[r2SCAN molecular dynamics] silicon (Fd-3m), Si primary knock-on atom (PKA), bonded to 4 Si, 144-atom cell at 0 K, kicked along [0.72 1 0.27], 24° from pointing at a bonded neighbour, on a line that passes 1.0 Å from the Si atom 2.1 Å ahead, one trajectory after a recoil of 20.6 eV: potential energy increase ΔU with respect to the ideal lattice after 37.39 fs = 10.50 eV, potential energy increase ΔU with respect to the ideal lattice after 54.74 fs = 14.48 eV, potential energy increase ΔU with respect to the ideal lattice after 85.55 fs = 17.35 eV
[HSE06 on r2SCAN geometries] SiGe (F-43m), Si primary knock-on atom (PKA), bonded to 4 Ge, 144-atom cell at 0 K, kicked about 3° off [110], 38° from pointing at a bonded neighbour, on a line that passes 0.2 Å from the Si atom 3.9 Å ahead, one trajectory after a recoil of 20.6 eV (remark: not checked against measurements): max. PE over trajectory frames (perfect lattice taken as zero) = 16.67 eV
[RPBE on r2SCAN geometries] silicon nitride, N primary knock-on atom (PKA), β-Si3N4 structure, off the threefold axes, bonded to 3 Si, 182-atom cell at 0 K, kicked along [0.1 -0.05 -0.05 1], 38° from pointing at a bonded neighbour, on a line that passes 1.1 Å from the Si atom 1.4 Å ahead, one trajectory after a recoil of 20.6 eV (remark: not checked against measurements): max. PE over trajectory frames (perfect lattice taken as zero) = 16.44 eV
[r²SCAN] magnesium oxide (Fm-3m), O primary knock-on atom (PKA), bonded to 6 Mg, 184-atom cell at 0 K, kicked about 3° off [100], 3° from pointing at a bonded neighbour, on a line that passes 0.1 Å from the Mg atom 2.1 Å ahead, one trajectory after a recoil of 106 eV (remark: not checked against measurements): max. PE over trajectory frames (perfect lattice taken as zero) = 66.25 eV
[r2SCAN molecular dynamics] silicon carbide (P63mc), Si primary knock-on atom (PKA), 4H polytype, on one of the polytype's inequivalent sites, bonded to 4 C, 192-atom cell at 0 K, kicked along [0 1 -1 0.21], 68° from pointing at a bonded neighbour, on a line that passes 1.7 Å from the Si atom 2.6 Å ahead, one trajectory after a recoil of 24.8 eV: potential energy increase ΔU with respect to the ideal lattice after 3.45 fs = 1.79 eV, potential energy increase ΔU with respect to the ideal lattice after 5.18 fs = 3.27 eV, potential energy increase ΔU with respect to the ideal lattice after 7.87 fs = 5.51 eV, potential energy increase ΔU with respect to the ideal lattice after 11.68 fs = 9.05 eV, potential energy increase ΔU with respect to the ideal lattice after 17.04 fs = 13.21 eV, potential energy increase ΔU with respect to the ideal lattice after 25.5 fs = 15.30 eV
[RPBE on r2SCAN geometries] carbon (Fd-3m), C primary knock-on atom (PKA), bonded to 4 C, 184-atom cell at 0 K, kicked about 3° off [111], 3° from pointing at a bonded neighbour, on a line that passes 0.1 Å from the C atom 1.5 Å ahead, one trajectory after a recoil of 35.7 eV (remark: not checked against measurements): max. PE over trajectory frames (perfect lattice taken as zero) = 27.54 eV
[PBEsol on r2SCAN geometries] AlN (P63mc), recoiling N atom, wurtzite structure, bonded to 4 Al, 192-atom cell at 0 K, kicked along [-0.79 -0.21 1 -0.34], 40° from pointing at a bonded neighbour, on a line that passes 1.2 Å from the Al atom 1.5 Å ahead, one trajectory after a recoil of 29.7 eV (remark: not checked against measurements): max. PE over trajectory frames (perfect lattice taken as zero) = 21.84 eV
[HSE06 on r2SCAN geometries] silica, O primary knock-on atom (PKA), α-quartz structure, bonded to 2 Si, 180-atom cell at 0 K, kicked along [-0.02 0.02 0.01 -1], 43° from pointing at a bonded neighbour, on a line that passes 1.1 Å from the Si atom 1.2 Å ahead, one trajectory after a recoil of 22.6 eV (remark: not checked against measurements): max. PE over trajectory frames (perfect lattice taken as zero) = 18.81 eV